Calculations on a vacancy of Ge next to a vacancy of Si in zinc-blende SiGe (space group F-43m) (an ordered alloy, charge -1, spin 1/2, about C1 symmetry, nucleus: Si with 3 Ge at 2.41 to 2.50 Å, 4.42 Å from the atom with the most spin) with PBEsol on HSE06 geometries (remark: the ground state is unsure; sensitive to the k-mesh) yield a spin density integrated over the atom's Voronoi cell of 0.050 electrons. With r²SCAN on HSE06 geometries, we obtain for an Al–F defect pair (Al$_{Si}$–F$_{O}$) in quartz (SiO$_{2}$) (space group P3$_{2}$21, trigonal) (charge -1, spin 1/2, about C1 symmetry, nucleus: F with 1 Al at 1.76 Å, part of the defect, 2.08 Å from the atom with the most spin) (remark: this charge is never the stable one) a spin density integrated over the atom's Voronoi cell of 0.138 electrons. With r²SCAN on HSE06 geometries, we obtain for a vacancy of Si next to interstitial H in 4H-SiC (space group P63mc) (4H polytype, charge 0, spin 3/2, on the hexagonal site of Si, about C3v symmetry, nucleus: Si with 4 C at 1.85 to 1.89 Å, 1.85 Å from the atom with the most spin, mean of 3 alike) (remark: a state with opposed spins is lower; not HSE06's ground state) a spin density integrated over the atom's Voronoi cell of 0.005 electrons. Calculations on a Si–vacancy defect pair (Si$_{Hf}$–V$_{O}$) in monoclinic HfO$_{2}$ (charge -1, spin 1/2, on the O site with 3 Hf at a mean 2.08 Å, about C1 symmetry, nucleus: O with 1 Si at 1.74 Å and 2 Hf at 2.09 to 2.13 Å, 1.74 Å from the atom with the most spin) with r²SCAN on HSE06 geometries yield a spin density integrated over the atom's Voronoi cell of 0.030 electrons. Calculations on C on N's site next to a vacancy of O in Si2N2O (space group Cmc21) (charge 0, spin 1/2, about C1 symmetry, nucleus: Si with 2 N at 1.76 to 1.77 Å and 1 C at 1.84 Å, 1.84 Å from the atom with the most spin) with r²SCAN on HSE06 geometries yield a spin density integrated over the atom's Voronoi cell of 0.008 electrons. Calculations on a missing O atom in rutile SnO$_{2}$ (charge +1, spin 1/2, about C2v symmetry, nucleus: Sn with 6 O at 2.05 to 2.09 Å, 4.82 Å from the atom with the most spin, mean of 4 alike) with PBEsol on HSE06 geometries yield a spin density integrated over the atom's Voronoi cell of 0.004 electrons. Calculations on a vacancy of Ge in diamond-cubic Ge (space group Fd-3m) (at the measured lattice, charge -3, spin 1/2, about C1 symmetry, nucleus: Ge with 4 Ge at 2.46 to 2.53 Å, 2.53 Å from the atom with the most spin) with DFT-HSE06 (remark: probably depends on the cell's size; sensitive to the k-mesh) yield a spin density integrated over the atom's Voronoi cell of 0.063 electrons, a s contribution to the site's PAW-sphere spin magnetisation of 0.007 electrons, a p-projected spin magnetization within the atom's PAW sphere of 0.029 electrons and a N$_{d}$↑ − N$_{d}$↓ in the atom's PAW sphere of 0.002 electrons. With DD-PBE0 on HSE06 geometries, we obtain for a B–Cr defect pair (B$_{Si}$–Cr$_{i}$) in Si (charge +1, spin 2, about Cs symmetry, nucleus: Si with 4 Si at 2.35 to 2.36 Å, 4.81 Å from the atom with the most spin, mean of 3 alike) a spin density integrated over the atom's Voronoi cell of 0.023 electrons.